[rev-vdW-DF2] NbWMoSe₆ (P3m1), fixed NbWMoS₆ cell: calculated band gap = 0.0 eV
[r2SCAN0] C₅BCl₂MnO₅ (Fdd2), under an applied pressure of 1 GPa: calculated band gap = 6.0 eV
[DFT (LDA)] kawazulite (Bi₂Te₂Se), +1.5% axial strain in the [11-20] direction (remark: doubtful: the gap is so narrow that the bands may be crossed or inverted): calculated band gap = 0.1 eV; vs expt.: unstrained Bi2Te2Se (R-3m): band gap = 0.29 eV (maximum of Bi2Te3-Bi2Se3 solid solutions, near this composition)
[vdW-DF-C09] TiV3Cr8 (P-4m2): calculated band gap = 0.0 eV
[HSEsol] V2GaC (P63/mmc): calculated band gap = 0.0 eV
[DFT (LDA)] ordered Mg₀.₅Hg₀.₅Se (R3m) (remark: doubtful: the gap is so narrow that the bands may be crossed or inverted): calculated band gap = 0.1 eV
[DFT (LDA)] WIr₂Co (I4/mmm), parallel spins: calculated band gap = 0.0 eV
[PBE0-1/3] C₂₈H₁₀F₈Te₄ (P2₁/c): calculated band gap = 2.9 eV
[DFT (LDA)] CuOF (Pna2₁): calculated band gap = 0.0 eV
[AM05] ordered Mg₀.₂₅Cd₀.₇₅O (Pmmm): calculated band gap = 0.0 eV
[r2SCAN+rVV10] ScSb₃Se₆ (R3m), ordered R3m structure with 17% unlike-atom pairs: calculated band gap = 0.6 eV
[DFT-PBEsol] Pd₃Ge (I4/mcm), under an applied pressure of 9 GPa: calculated band gap = 0.0 eV
[DFT-PBEsol] TaPt3 (Pmmn): calculated band gap = 0.0 eV
[DFT-HSE06] TiMnIrRu (P4/nmm): calculated band gap = 0.0 eV
[HSEsol] cyclododecasulfur (sulfur): calculated band gap = 3.1 eV; vs expt.: S (native sulfur, Fddd): band gap = 2.6 eV (approximate)
[optB86b-vdW] C₆H₆O₇ (P2₁2₁2₁): calculated band gap = 4.4 eV
[HISS] Fe₇Ni₃ (C2/m): calculated band gap = 0.0 eV
[DFT-HSE06] B₂PN (I-42d): calculated band gap = 3.3 eV
[DFT-HSE06] MgO (magnesium oxide) (R3m): calculated band gap = 5.2 eV; vs expt.: MgO (Fm-3m): band gap = 7.7 eV (direct, optical)
[WC] delafossite silver indium oxide (R-3m), (11-20) in-plane biaxial strain of -3%: calculated band gap = 0.3 eV; vs expt.: unstrained AgInO2 (α, delafossite, R-3m): band gap = 1.92 eV
[HSE06+D3] C₂H₈MgN₂O₄S₂ (P2₁/c), under an applied pressure of 8 GPa: calculated band gap = 4.9 eV
[r2SCAN+D3(BJ)] 4Hb-tantalum diselenide (P6₃/mmc), +2.4% equibiaxial strain in (10-10), other strain components zero: calculated band gap = 0.0 eV; vs expt.: unstrained TaSe2 (2H, P63/mmc): band gap = 0 eV (a metal, no gap)
[DFT-r2SCAN] MnFeGe (Pmmn): calculated band gap = 0.0 eV
[v2-sregTM] ZrNbMn2Ge2 (P4mm), on the lattice of ZrNbV2Ge2: calculated band gap = 0.0 eV
[DFT-PBEsol] ZnNi3 (I4/mmm): calculated band gap = 0.0 eV
[HSEsol] Ga₄Al₂PSb₅ (P3m1), uniaxially strained by +2.25% along [1-100], zero transverse strain: calculated band gap = 0.2 eV
[LDA (VWN)] LiNbFeSn (F-43m), +0.5% biaxial strain in the (001) plane: calculated band gap = 0.6 eV
[BLYP+D3(BJ)] C5H5ClIN (P21/m), -1.5% uniaxial strain along [001]: calculated band gap = 1.8 eV
[DFT-HSE06] Ni3CuAl6 (P3m1), +2.25% shear strain between [1-100] and [0001]: calculated band gap = 0.0 eV
[WC] TlLaIn₂Cl₆ (R3): calculated band gap = 3.2 eV
[DFT-HSE06] orthorhombic barium disilicide, (010) in-plane biaxial strain of -1.5%: calculated band gap = 1.3 eV; vs expt.: unstrained BaSi2 (Pnma): band gap = 1.3 eV
[HSEsol] LaZr (Pm-3m), fixed LaIn cell: calculated band gap = 0.0 eV